Simulation summary

Within PBEsol, a neutral Pd antisite on the Cu site (site 1 of 2) in orthorhombic Pd3Cu3Sn2 in Pmm2 (32-atom cell) is found to have a density of states within about 0.4 eV of the Fermi level of 0.369 states/eV per atom.
trigonal InSiTe3 in P-31m was studied in M06-SX, where its calculated widest gap near the Fermi level equals 1.109 eV and its calculated gap between filled and empty levels equals 1.109 eV.
Within r2SCAN, trigonal BaAlSnH (11-20) in P3m1 (9.1 Å film) is found to have an electron affinity of 3.25 eV.
monoclinic Pt5Ni7 in C2/m was studied in MEAM (force field), where its bulk modulus equals 222 GPa.
Within r2SCAN, an In-for-Ga substitution in tetragonal Y2Rh3GaGe4 in P-4m2 (1 in 4) is found to have a density of states within about 0.4 eV of the Fermi level of 0.434 states/eV per atom.
Ni substituting for Nb in LiNbO2 in P63/mmc (1 in 8) was studied in r2SCAN, where its net spin moment of the cell equals 3 μB and its largest spin moment on one atom equals 1.208 μB.
Within r2SCAN, orthorhombic WCoPt (110) in Imm2 (10.9 Å film) is found to have a mean distance to the nearest neighbour of 2.524 Å, a distance between the film's outermost nuclei of 8.768 Å and a shortest distance between two atoms of 2.441 Å.
The neutral Pd vacancy (next to 4 La and 8 Pd) in tetragonal LaPd6In in P4/mmm (32-atom cell) was studied in r2SCAN, where its calculated gap between filled and empty levels equals 0.000 eV.
Within PBEsol, a (10-10) film of HfRhAs (about 11 Å thick (on the ordered crystal's own axes), with Cr for the outermost Hf) is found to have a density of states within about 0.2 eV of the Fermi level of 0.662 states/eV per atom, a spin polarisation near the Fermi level of -1.90 % and a largest spin moment on one atom of 3.187 μB.
Within r2SCAN, the neutral Cu interstitial in monoclinic InGa2AlAs4 in C2/m (32-atom cell, from the pure elements) is found to have a formation energy of -0.25 eV.
Within PBEsol, monoclinic V8AlGe2 (001) in C2/m (5.6 Å film) is found to have a work function of 3.70 eV.
Mg3Y4Bi in R-3m was studied in PET-OMAD-S (machine-learned potential), where its elastic constant C44 equals 18.07 GPa, its Poisson's ratio (Hill average) equals 0.318, its longitudinal speed of sound in a polycrystal equals 3.777 km/s, its transverse speed of sound in a polycrystal equals 1.950 km/s and its elastic Debye temperature equals 217.9 K.
triclinic Sc5SeS5 in P-1 was studied in BEEF-vdW, where its density of states within about 0.4 eV of the Fermi level equals 0.408 states/eV per atom.
A Si-for-As substitution (next to 1 Al and 3 Ga) in orthorhombic Ga3Al3P2As4 in Pmm2 (12.5% Si) was studied in HSE06, where its calculated widest gap near the Fermi level equals 1.310 eV and its calculated gap between filled and empty levels equals 0.000 eV.
monoclinic RbKSe5 (010) in Cm (12.6 Å film) was studied in HISS, where its calculated smallest direct gap equals 1.900 eV.
Within optB88-vdW, a neutral Pt antisite on the Ge site (site 3 of 3) in triclinic Pd4PtNiGe3 in P1 (27-atom cell) is found to have a density of states within about 0.4 eV of the Fermi level of 0.466 states/eV per atom.
The neutral Ga vacancy in orthorhombic AgCu2GaS4 in Pmn21 (32-atom cell) was studied in r2SCAN, where its density of states within about 0.4 eV of the Fermi level equals 0.659 states/eV per atom.
monoclinic CaAg8Zn4 in C2/m was studied in r2SCAN+D3(BJ), where its density of states within about 0.4 eV of the Fermi level equals 0.324 states/eV per atom.
Within HSE06, monoclinic FeCo4Ni8 (110) in C2/m (9.5 Å film) (remark: doubtful: it includes the strain energy of another functional's geometry) is found to have a surface energy of 2.01 J/m2.
Within PBEsol+D3(BJ), tetragonal Ga3NP2 (100) in I-4m2 (5.5 Å film) is found to have an ionization energy of 4.89 eV.
A nanosheet of rhombohedral platinum disulphide in R-3m (3 layers) was studied in rev-vdW-DF2, where its hole mass (harmonic mean over directions) equals 0.720 m_e.
B2 neptunium monotelluride was studied in HSEsol, where its largest spin moment on one atom equals 4.147 μB.
A Cd-for-Al substitution in tetragonal LiCuAl2Se4 in I-42m (1 in 8) was studied in MACE-MPA-0+D3(BJ) (machine-learned potential), where its substitution energy equals 1.21 eV.
Within r2SCAN, orthorhombic HfVO4 (001) in Pmmm (10.0 Å film) is found to have a work function of 7.42 eV.